First-principles data

Compound, Space group, Method, Reflectivity at 450 nm [%], Reflectivity at 550 nm [%], Reflectivity at 633 nm [%], Reflectivity at 650 nm [%]
Ca2Pd3CuSb4, P-4m2, r2SCAN meta-GGA, 38, 26, 51, 54
La3Zn2Ga9, Immm, r2SCAN meta-GGA, 61, 61, 62, 62
EuMn2O5, Pbam, r²SCAN+U, 24, 24, 23, 23
Sc4InSbN2, P-6m2, r2SCAN meta-GGA, 41, 55, 63, 63
Y2RuPdC, P4/mmm, r2SCAN meta-GGA, 39, 42, 49, 50
YScAu, P-62m, r2SCAN meta-GGA, 47, 44, 54, 55
Sr2Mg3Au6, R-3c, r2SCAN meta-GGA, 64, 66, 66, 66
HfBi, Cmcm, r2SCAN meta-GGA, 47, 50, 52, 52